Simulation summary

[RPBE//rev-vdW-DF2] H2(ads) → 2 H(ads) on Rh(211) with 7.5 preadsorbed O atoms per nm², surface cell area 1.07 nm²: activation energy from the adsorbed reactant = 0.04 eV, reverse activation energy relative to the separately adsorbed products = 0.33 eV, transition-state destabilisation relative to the clean surface, both energies referenced to the gas (positive = less stable) = 0.33 eV
[HSE06] wurtzite gallium(III) nitride, cobalt dopant on a gallium site (Co_Ga), charge +1, spin 5/2, about C3v symmetry, nucleus: Ga with 4 N at 1.93 to 1.98 Å, 3.2 Å from the atom with the most spin, mean of 6 alike: CQ(⁶⁹Ga) = 13.9 MHz, electric field gradient asymmetry parameter = 0.21, atomic spin population (Voronoi partitioning) = 0.009 electrons, atomic p spin population ρp (PAW sphere) = 0.005 electrons, d-orbital spin population in the atom's PAW sphere = 0.007 electrons
[r²SCAN+rVV10//rev-vdW-DF2] CH3O on (CH3)3CN-precovered Mo(321) (3.0 (CH3)3CN/nm²), surface cell area 1.67 nm² (remark: the same calculation in rev-vdW-DF2 missed its lab check on clean surfaces; the layer has a lower arrangement that the search missed; the search may have missed a lower arrangement of the layer; the clean surface's cell may differ in width): weakening of adsorption relative to the clean surface (positive if weaker) = 0.16 eV
[rev-vdW-DF2] otherwise H-terminated Si(110), band of the Si-H stretch of SiH bonded to Ge and two Si (one mode per cell) at the reacting site before the step Br* + H* → HBr(g) (at two bonded surface atoms (Ge-Br and Ge-H)), cell area 1.3 nm²: mean length of the bonds involved in the stretch = 1.505 angstrom
[r²SCAN ΔSCF on r²SCAN+rVV10 geometries] pristine iridium (111) substrate, surface Ir atom (bonded to H and 9 Ir, and to N of the adsorbate; 0.1 Å above the adsorbate-free surface's top heavy atom) beside the adsorbed product of the step NMe2* → MeN=CH2* + H* (earlier: NMe2 is adsorbed alone), coverage = 0.98/nm2 (remark: its lab check passed, but had no case like this; the product may have lower forms): Ir 4f7/2 core-level binding energy (CLBE, Fermi-level reference, aligned to one measured peak) = 60.67 eV, Ir 4f7/2 core-level shift with respect to the substrate line = -0.14 eV, initial-state term of ΔEB(Ir 4f7/2) relative to the substrate line = -0.25 eV, final-state term of ΔEB(Ir 4f7/2) relative to the substrate peak = 0.11 eV
[ωB97M-V with measured sublimation enthalpies and rev-vdW-DF2's formation energy of the solid] reaction Cu(hfac)2(g) + 4 Al(CH3)2Cl(g) → CuAl(s) + 2 Al(hfac)Cl2(g) + Al(CH3)3(g) + 5 CH3(g), hfac: hexafluoroacetylacetonate (remark: this method missed its lab check): change in enthalpy on reaction, ΔH, at 298 K = 4.20 eV
[ωB97M-V//ωB97X-D3(BJ)] pre-reaction complex of the gas-phase ligand exchange Ta(CH3O)5 + Zn(C2H5)2 → Ta(C2H5)(CH3O)4 + Zn(C2H5)(CH3O), multiplicity = 1 (remark: not checked against measurements): H_rel (298 K, separated reactants as zero) = -51.8 kJ mol⁻¹
[harmonic transition-state theory on optB88-vdW//rev-vdW-DF2] elementary step HCHO* → CH2* + O* on CH2CHCH2-covered Ru(0001) with 2.9 preadsorbed CH2CHCH2 per nm², surface cell area 1.02 nm² (remark: the same calculation in rev-vdW-DF2 missed its lab check on clean surfaces' barriers; any barrier to entering the layer is left out): log10 of the reactive sticking coefficient at 300 °C, neglecting site blocking by the layer = 0.0
[LAK on r²SCAN geometries] Ta_Ti-doped cubic SrTiO3 (Pm-3m) at 3.7% Ti-site occupancy (6.2×10^20 cm^-3), periodic neutral impurities, r2SCAN lattice of the undoped host, spin-orbit coupling neglected (remark: the same calculation in HSE06 missed its lab check; forms that distort the whole host were lower): electron optical mass (pristine host, rigid-band model, same carrier concentration) = 0.748 m₀, unscreened plasma energy of the undoped host in the rigid-band approximation at the same electron concentration = 1.07 eV
[ωB97M-V with measured sublimation enthalpies and rev-vdW-DF2's formation energy of the solid] reaction 5 Ti(N(CH3)2)4(g) + 4 SiHCl3(g) -> Ti5Si4(s) + 20 CH3NCH2(g) + 6 H2(g) + 12 HCl(g), per formula unit of Ti5Si4 (remark: this method missed its lab check): change in enthalpy on reaction, ΔH, at 298 K = 28.64 eV
[r²SCAN+rVV10] oxygen-deficient Mg-doped rutile TiO2 (1 Ti-site Mg and 1 O vacancy in 8 f.u.), lowest-energy configuration found, (101) film coherently strained to RuO2, space group P1 (remark: not checked against measurements; for one orientation of the dopants; the film keeps a shear from its dopants' order): in-plane misfit strain from the basal lattice constant (tensile positive) = -2.88 %, εin-plane imposed through lattice constant c (tensile strain positive) = 4.16 %
[r²SCAN] 4H-silicon carbide, aluminum–carbon complex (Al_Si–C_Si), lowest-energy configuration for each charge state (remark: not checked against measurements): P_min (q = -1, EF at VBM), lowest principal value of the elastic dipole tensor Pij (P > 0 for expansion) = -10.9 eV, middle eigenvalue of the elastic dipole tensor, charge state -1, EF at the valence band maximum (positive for lattice expansion) = -8.7 eV, largest eigenvalue of the defect force-dipole tensor at charge -1, with the Fermi level at the valence band edge (positive when the defect expands the lattice) = -6.5 eV
[PBEsol on rescaled RPBE geometries] cobalt (space group Fm-3m, #225), P bound to a monovacancy, FM order, CN(P–Co) = 12 (remark: not checked against measurements): Eb of interstitial P to the vacancy (no ZPE, Eb > 0 for attraction) = 4.47 eV, ZPE-corrected binding energy Eb between interstitial P and the vacancy (RPBE ZPE, positive when binding is favourable) = 4.51 eV
[r²SCAN with HSE06 band edges] MgZn3Se4 (space group P-43m), Nb on Zn's site, an ordered alloy: E_ZPL (electron capture, initial charge +2) = 1.92 eV, Franck–Condon shift for electron capture at charge +2 = 0.29 eV, average phonon energy for electron capture in charge state +2 = 27 meV, Huang–Rhys factor S (lower bound, electron capture, q = +2) = 10.8, classical barrier height Eb for radiationless electron capture at defect charge +2 = 2.27 eV, emission linewidth at room temperature for electron capture by the +2 charge state = 0.30 eV
[TASK] interstitial oxygen near the interface between amorphous HfO2 and the underlying amorphous InGaZn4O7, distance 1.6 Å into a-HfO2 from interface 2, bonding: 1 O (q = +2), 1 Hf + 1 In + 2 Zn (q = -2) (remark: one site in one model; a metastable level in HSE06; the glass itself may hold the carrier; the defect moves or rebonds away from this site; its depth differs with its charge; the same calculation in HSE06 missed its lab check): E(0/-1) − EV, with EV of amorphous InGaZn4O7 = 0.89 eV
[r²SCAN+rVV10] a shorted capacitor of polar (Pca21) Hf0.5Zr0.5O2 (001) between Ta-ended TaN(111) electrodes, 8 cation planes thick, ordered alloy, rock-salt TaN strained to fit the film, abrupt single-domain model, polarization counted from cubic fluorite, with 1/2 O added for each outermost cation at its top interface, polarized away from the top interface, planes counted from the interface that the polarization points away from (remark: not checked against measurements; an electrode reconstructed): local density of states at the Fermi energy in cation plane 7 = 0.0071 per eV per cation, local density of states at the Fermi energy in cation plane 8 = 0.17 per eV per cation